DFT results

compound	space group	functional	enthalpy of formation [eV/atom]
Li2Ca3PuO6	C2/m	r2SCAN	-2.9
KGaO2	Pbca	r2SCAN	-2.0
YIrB4	Cmmm, no. 65	r2SCAN	-0.7
BaMgAgAu	R3m	r2SCAN	-0.5
PdZn5	Cmmm, no. 65	r2SCAN	-0.2
Sr2Rh3IrSb4	P-4m2, no. 115	r2SCAN	-0.7
In6Sn	R-3, no. 148	r2SCAN	0.0
LaBi2	Cmmm, no. 65	r2SCAN+rVV10	-0.9
Ni5AgZn6	Cmmm	r2SCAN	-0.2
SrCa2Rh6P6	Immm, no. 71	r2SCAN	-1.0
MnAu4Zn7	P-1	r2SCAN	-0.2
MnTeO4	P2/c, no. 13	r2SCAN+U	-1.5